First-principles data

RPBE run on solute fluorine at the asymmetric Σ75 (3 -4 0)/(2 -11 10) interface between two body-centred cubic molybdenum grains misoriented by 52.2°, lowest-energy configuration from the search, coverage 2.69 nm⁻² (remark: not checked against measurements; the solute changed the boundary's structure; a lower structure may exist) finished: segregation energy from its most stable site in bulk Mo (negative if bound) (mean per solute atom) = -3.21 eV